## Pt$_3$Cu$_8$ (space group #12)
r2SCAN results
CIELAB lightness L*: 83
redness (a*): 1
colour coordinate b*: 5
chroma (C*$_{ab}$): 5

## Ba$_{12}$Ga$_3$O$_4$ (space group #204)
r2SCAN+rVV10 results
CIELAB lightness L*: 69
redness (a*): 1
colour coordinate b*: -2
chroma (C*$_{ab}$): 2